r2SCAN run on non-crystalline In-Ga oxide of metal composition In:Ga = 2:1, In atom (with a share of the trapped electrons; neighbours O at 2.17, 2.18 and 2.19 Å; nearest metal In at 2.90 Å; 3.46 Å from the defect) at interstitial H (charge -1; as a hydroxyl; nearest metals Ga at 2.4 Å, In at 2.6 Å, In at 2.6 Å, Ga at 2.8 Å and In at 2.9 Å) (remark: not checked against measurements; a learned potential made the glass; metals trap two of the electrons, and in HSE06 such forms are almost never as stable as charge +1; without the cell's charged background, about 0.2 eV higher per unit of positive charge; with the core hole its sign may differ) finished: In 1s binding energy shift in the initial-state approximation, relative to the In mean in the pristine film = 0.45 eV, initial-state In 1s core-level shift (CLS) from the same atom's binding energy in the pristine structure = -0.19 eV
r2SCAN run on amorphous indium gallium zinc oxide with an atomic ratio of In:Ga:Zn = 4:2:3, In atom (with a share of the trapped electrons; neighbours O at 2.13, 2.23, 2.26, 2.26 and 2.31 Å; nearest metal In at 2.75 Å; 2.09 Å from the defect) at an O vacancy holding one H (charge -1; as H on metal; the missing O was bonded to 3 In; nearest metals In at 1.4 Å, In at 2.1 Å, In at 2.3 Å, Zn at 2.9 Å and Zn at 3.3 Å) (remark: not checked against measurements; a learned potential made the glass; it may ionize in a larger cell; metals trap two of the electrons, and in HSE06 such forms are almost never as stable as charge +1; without the cell's charged background, about 0.2 eV higher per unit of positive charge; with the core hole its sign may differ) finished: In 1s binding energy shift in the initial-state approximation, relative to the In mean in the pristine film = -0.23 eV, initial-state In 1s core-level shift (CLS) from the same atom's binding energy in the pristine structure = 0.20 eV
r2SCAN run on amorphous indium gallium zinc oxide with an atomic ratio of In:Ga:Zn = 2:3:1, In atom (bonded to 6 O; 3.57 Å from the defect) at an O vacancy holding one H (charge +1; as H on metal; the missing O was bonded to 1 In and 2 Ga; nearest metals Ga at 2.0 Å, In at 2.0 Å, Ga at 2.4 Å, Ga at 3.5 Å and Zn at 3.5 Å) (remark: not checked against measurements; a learned potential made the glass; without the cell's charged background, about 0.2 eV higher per unit of positive charge; with the core hole its sign may differ) finished: In 1s binding energy shift in the initial-state approximation, relative to the In mean in the pristine film = -0.12 eV, initial-state In 1s core-level shift (CLS) from the same atom's binding energy in the pristine structure = -0.06 eV
r2SCAN run on amorphous indium gallium zinc oxide with an atomic ratio of In:Ga:Zn = 1:2:1, In atom (bonded to 5 O; 3.01 Å from the defect) at an O vacancy holding two H (charge 0; as two H on metals; the missing O was bonded to 1 Ga and 3 Zn; nearest metals Zn at 1.7 Å, Zn at 1.9 Å, Zn at 1.9 Å, Ga at 2.4 Å and In at 3.5 Å) (remark: not checked against measurements; a learned potential made the glass; includes a lasting rearrangement of the glass; with the core hole its sign may differ) finished: In 1s binding energy shift in the initial-state approximation, relative to the In mean in the pristine film = 0.02 eV, initial-state In 1s core-level shift (CLS) from the same atom's binding energy in the pristine structure = 0.07 eV
r2SCAN run on amorphous InGaZnO4 (a-InGaZnO4), In atom (bonded to 5 O; 2.51 Å from the defect) at interstitial H (charge -1; as a hydroxyl; nearest metals In at 2.5 Å, Ga at 2.6 Å, Ga at 2.7 Å, In at 2.8 Å and Ga at 2.9 Å) (remark: not checked against measurements; a learned potential made the glass; metals trap two of the electrons, and in HSE06 such forms are almost never as stable as charge +1; without the cell's charged background, about 0.2 eV higher per unit of positive charge; with the core hole its sign may differ) finished: In 1s binding energy shift in the initial-state approximation, relative to the In mean in the pristine film = 0.81 eV, initial-state In 1s core-level shift (CLS) from the same atom's binding energy in the pristine structure = 0.39 eV
r2SCAN run on non-crystalline In-Zn oxide of metal composition In:Zn = 1:1, In atom (bonded to 6 O; 3.58 Å from the defect) at an O vacancy (charge 0; the missing O was bonded to 3 In; nearest metals In at 1.8 Å, In at 1.9 Å, In at 2.7 Å, Zn at 3.0 Å and Zn at 3.3 Å) (remark: not checked against measurements; a learned potential made the glass; with the core hole its sign may differ) finished: In 1s binding energy shift in the initial-state approximation, relative to the In mean in the pristine film = -0.25 eV, initial-state In 1s core-level shift (CLS) from the same atom's binding energy in the pristine structure = 0.01 eV
r2SCAN run on non-crystalline In-Zn oxide of metal composition In:Zn = 1:2, In atom (bonded to 6 O; 2.25 Å from the defect) at an O vacancy holding two H (charge 0; as two H on metals; the missing O was bonded to 4 In; nearest metals In at 2.3 Å, In at 2.6 Å, In at 2.6 Å, In at 2.8 Å and Zn at 3.0 Å) (remark: not checked against measurements; a learned potential made the glass; with the core hole its sign may differ) finished: In 1s binding energy shift in the initial-state approximation, relative to the In mean in the pristine film = -0.22 eV, initial-state In 1s core-level shift (CLS) from the same atom's binding energy in the pristine structure = -0.48 eV
r2SCAN run on amorphous indium gallium zinc oxide with an atomic ratio of In:Ga:Zn = 3:1:1, In atom (neighbours O at 2.09, 2.10, 2.17, 2.20, 2.23 and 2.31 Å; nearest metal In at 3.14 Å), quenched sample no. 3, free of defects (remark: not checked against measurements; a learned potential made the glass) finished: In 1s binding energy shift in the initial-state approximation, relative to the In mean in the pristine film = -0.35 eV
r2SCAN run on amorphous indium gallium zinc oxide with an atomic ratio of In:Ga:Zn = 1:3:6, In atom (with a share of the trapped electrons; neighbours O at 2.09, 2.29, 2.37 and 2.52 Å; nearest metal Zn at 2.97 Å; 1.81 Å from the defect) at an O vacancy (charge 0; the missing O was bonded to 2 In, 1 Ga and 1 Zn; nearest metals Zn at 1.8 Å, In at 1.8 Å, Ga at 2.3 Å, In at 2.6 Å and Zn at 3.3 Å) (remark: not checked against measurements; a learned potential made the glass; it may ionize in a larger cell; with the core hole its sign may differ) finished: In 1s binding energy shift in the initial-state approximation, relative to the In mean in the pristine film = 0.10 eV, initial-state In 1s core-level shift (CLS) from the same atom's binding energy in the pristine structure = -0.34 eV
r2SCAN run on amorphous In2O3, In atom (bonded to 4 O; to 5 O without the defect; 2.48 Å from the defect) at an O vacancy (charge 0; the missing O was bonded to 3 In; nearest metals In at 1.8 Å, In at 1.8 Å, In at 2.5 Å, In at 3.4 Å and In at 3.7 Å) (remark: not checked against measurements; a learned potential made the glass; with the core hole its sign may differ) finished: In 1s binding energy shift in the initial-state approximation, relative to the In mean in the pristine film = 0.64 eV, initial-state In 1s core-level shift (CLS) from the same atom's binding energy in the pristine structure = 0.57 eV
r2SCAN run on amorphous indium gallium zinc oxide with an atomic ratio of In:Ga:Zn = 4:1:1, In atom (bonded to 5 O; to 6 O without the defect; 2.83 Å from the defect) at an O vacancy holding one H (charge +1; as H on metal; the missing O was bonded to 3 In and 1 Ga; nearest metals In at 2.2 Å, In at 2.3 Å, Zn at 2.8 Å, In at 2.8 Å and Ga at 3.3 Å) (remark: not checked against measurements; a learned potential made the glass; without the cell's charged background, about 0.2 eV higher per unit of positive charge; with the core hole its sign may differ) finished: In 1s binding energy shift in the initial-state approximation, relative to the In mean in the pristine film = 0.16 eV, initial-state In 1s core-level shift (CLS) from the same atom's binding energy in the pristine structure = 0.24 eV
r2SCAN run on non-crystalline In-Ga oxide of metal composition In:Ga = 3:1, In atom (bonded to 6 O; 3.76 Å from the defect) at an O vacancy (charge 0; the missing O was bonded to 3 In; nearest metals In at 1.7 Å, In at 2.0 Å, In at 2.1 Å, In at 3.7 Å and In at 3.7 Å) (remark: not checked against measurements; a learned potential made the glass; the structure isn't a minimum in HSE06; it may ionize in a larger cell; with the core hole its sign may differ) finished: In 1s binding energy shift in the initial-state approximation, relative to the In mean in the pristine film = 0.08 eV, initial-state In 1s core-level shift (CLS) from the same atom's binding energy in the pristine structure = 0.07 eV
r2SCAN run on amorphous indium gallium zinc oxide with an atomic ratio of In:Ga:Zn = 5:1:3, In atom (bonded to 5 O; to 6 O without the defect; 2.61 Å from the defect) at an O vacancy holding two H (charge 0; as two H on metals; the missing O was bonded to 3 In and 1 Zn; nearest metals In at 1.9 Å, In at 2.5 Å, In at 2.5 Å, Zn at 2.6 Å and In at 3.6 Å) (remark: not checked against measurements; a learned potential made the glass; with the core hole its sign may differ) finished: In 1s binding energy shift in the initial-state approximation, relative to the In mean in the pristine film = -0.20 eV, initial-state In 1s core-level shift (CLS) from the same atom's binding energy in the pristine structure = 0.03 eV
r2SCAN run on non-crystalline In-Zn oxide of metal composition In:Zn = 5:1, In atom (bonded to 6 O; 4.00 Å from the defect) at interstitial H (charge -1; as a hydroxyl; nearest metals In at 2.4 Å, In at 2.7 Å, In at 2.7 Å, In at 2.7 Å and In at 2.8 Å) (remark: not checked against measurements; a learned potential made the glass; it may ionize in a larger cell; metals trap two of the electrons, and in HSE06 such forms are almost never as stable as charge +1; without the cell's charged background, about 0.2 eV higher per unit of positive charge; with the core hole its sign may differ) finished: In 1s binding energy shift in the initial-state approximation, relative to the In mean in the pristine film = -0.34 eV, initial-state In 1s core-level shift (CLS) from the same atom's binding energy in the pristine structure = 0.03 eV
r2SCAN run on amorphous In-Ga oxide (In:Ga = 1:1), In atom (bonded to 6 O; 3.35 Å from the defect) at interstitial H (charge -1; as H on metal; nearest metals In at 1.8 Å, Ga at 2.1 Å, In at 2.3 Å, Ga at 3.3 Å and In at 3.4 Å) (remark: not checked against measurements; a learned potential made the glass; usually not the lowest form at this charge; without the cell's charged background, about 0.2 eV higher per unit of positive charge; with the core hole its sign may differ) finished: In 1s binding energy shift in the initial-state approximation, relative to the In mean in the pristine film = -0.45 eV, initial-state In 1s core-level shift (CLS) from the same atom's binding energy in the pristine structure = -0.02 eV
r2SCAN run on non-crystalline In-Zn oxide of metal composition In:Zn = 2:1, In atom (bonded to 5 O; 3.90 Å from the defect) at an O vacancy holding two H (charge +2; as one H on metal and a hydroxyl; the missing O was bonded to 4 In; nearest metals In at 2.1 Å, In at 2.2 Å, In at 2.7 Å, In at 3.1 Å and In at 3.5 Å) (remark: not checked against measurements; a learned potential made the glass; without the cell's charged background, about 0.2 eV higher per unit of positive charge; with the core hole its sign may differ) finished: In 1s binding energy shift in the initial-state approximation, relative to the In mean in the pristine film = 0.17 eV, initial-state In 1s core-level shift (CLS) from the same atom's binding energy in the pristine structure = -0.11 eV
r2SCAN run on amorphous indium gallium zinc oxide with an atomic ratio of In:Ga:Zn = 3:1:2, In atom (with a share of the trapped electrons; neighbours O at 2.13, 2.14 and 2.26 Å; nearest metal Zn at 2.57 Å; 2.4 Å from the defect) at interstitial H (charge -1; as a hydroxyl; nearest metals In at 2.4 Å, In at 2.5 Å, Ga at 2.6 Å, Zn at 2.7 Å and Zn at 2.8 Å) (remark: not checked against measurements; a learned potential made the glass; metals trap two of the electrons, and in HSE06 such forms are almost never as stable as charge +1; without the cell's charged background, about 0.2 eV higher per unit of positive charge; with the core hole its sign may differ) finished: In 1s binding energy shift in the initial-state approximation, relative to the In mean in the pristine film = 0.28 eV, initial-state In 1s core-level shift (CLS) from the same atom's binding energy in the pristine structure = 0.19 eV
r2SCAN run on amorphous indium gallium zinc oxide with an atomic ratio of In:Ga:Zn = 2:1:2, In atom (bonded to 6 O; 3.34 Å from the defect) at an O vacancy holding one H (charge -1; as H on metal; the missing O was bonded to 3 In and 1 Ga; nearest metals Ga at 1.6 Å, In at 2.2 Å, In at 2.4 Å, In at 2.5 Å and Ga at 3.4 Å) (remark: not checked against measurements; a learned potential made the glass; the structure isn't a minimum in HSE06; it may ionize in a larger cell; metals trap two of the electrons, and in HSE06 such forms are almost never as stable as charge +1; without the cell's charged background, about 0.2 eV higher per unit of positive charge; with the core hole its sign may differ) finished: In 1s binding energy shift in the initial-state approximation, relative to the In mean in the pristine film = -0.50 eV, initial-state In 1s core-level shift (CLS) from the same atom's binding energy in the pristine structure = 0.01 eV
r2SCAN run on amorphous indium gallium zinc oxide with an atomic ratio of In:Ga:Zn = 2:1:1, In atom (bonded to 5 O; to 6 O without the defect; 2.39 Å from the defect) at an O vacancy (charge 0; the missing O was bonded to 4 In; nearest metals In at 1.7 Å, In at 1.9 Å, In at 2.4 Å, In at 2.7 Å and In at 3.6 Å) (remark: not checked against measurements; a learned potential made the glass; with the core hole its sign may differ) finished: In 1s binding energy shift in the initial-state approximation, relative to the In mean in the pristine film = 0.70 eV, initial-state In 1s core-level shift (CLS) from the same atom's binding energy in the pristine structure = 0.42 eV
r2SCAN run on amorphous indium gallium zinc oxide with an atomic ratio of In:Ga:Zn = 1:1:4, In atom (bonded to 5 O and 1 H; to 5 O without the defect; 2.21 Å from the defect) at interstitial H (charge -1; as H on metal; nearest metals Ga at 1.6 Å, In at 2.2 Å, Zn at 2.5 Å, In at 3.4 Å and Ga at 3.5 Å) (remark: not checked against measurements; a learned potential made the glass; usually not the lowest form at this charge; includes a lasting rearrangement of the glass; without the cell's charged background, about 0.2 eV higher per unit of positive charge; with the core hole its sign may differ) finished: In 1s binding energy shift in the initial-state approximation, relative to the In mean in the pristine film = -0.04 eV, initial-state In 1s core-level shift (CLS) from the same atom's binding energy in the pristine structure = -0.06 eV
r2SCAN run on amorphous In-Ga-Zn oxide (In:Ga:Zn = 5:1:6), In atom (neighbours O at 2.05, 2.12, 2.17, 2.17 and 2.20 Å; nearest metal Zn at 2.96 Å; 2.46 Å from the defect) at an O vacancy (charge +2; the missing O was bonded to 3 In; nearest metals In at 2.3 Å, In at 2.5 Å, In at 3.0 Å, In at 3.2 Å and In at 3.3 Å) (remark: not checked against measurements; a learned potential made the glass; includes a lasting rearrangement of the glass; without the cell's charged background, about 0.2 eV higher per unit of positive charge; with the core hole its sign may differ) finished: In 1s binding energy shift in the initial-state approximation, relative to the In mean in the pristine film = 0.35 eV, initial-state In 1s core-level shift (CLS) from the same atom's binding energy in the pristine structure = 0.64 eV
r2SCAN run on amorphous indium gallium zinc oxide with an atomic ratio of In:Ga:Zn = 10:1:1, In atom (bonded to 5 O; 2.09 Å from the defect) at an O vacancy (charge +2; the missing O was bonded to 4 In; nearest metals In at 2.1 Å, In at 2.3 Å, In at 2.7 Å, In at 2.9 Å and In at 3.2 Å) (remark: not checked against measurements; a learned potential made the glass; without the cell's charged background, about 0.2 eV higher per unit of positive charge; with the core hole its sign may differ) finished: In 1s binding energy shift in the initial-state approximation, relative to the In mean in the pristine film = 0.30 eV, initial-state In 1s core-level shift (CLS) from the same atom's binding energy in the pristine structure = 0.44 eV
r2SCAN run on amorphous indium gallium zinc oxide with an atomic ratio of In:Ga:Zn = 1:1:2, In atom (neighbours O at 2.05, 2.07, 2.17, 2.20 and 2.22 Å; nearest metal Zn at 2.92 Å; 2.39 Å from the defect) at an O vacancy (charge +2; the missing O was bonded to 1 In and 3 Zn; nearest metals Zn at 2.0 Å, Zn at 2.0 Å, Zn at 2.3 Å, In at 2.4 Å and In at 3.3 Å) (remark: not checked against measurements; a learned potential made the glass; includes a lasting rearrangement of the glass; without the cell's charged background, about 0.2 eV higher per unit of positive charge; with the core hole its sign may differ) finished: In 1s binding energy shift in the initial-state approximation, relative to the In mean in the pristine film = 0.44 eV, initial-state In 1s core-level shift (CLS) from the same atom's binding energy in the pristine structure = 0.63 eV